| Formula | Space group | Theory | Volume [Å³/atom] |
|---|---|---|---|
| In₄Au₃CuZr₄ | No. 215 | DFT-PBEsol | 21.4 |
| Ni₄WMo₃V₈ | No. 139 | DFT-PBEsol | 12.9 |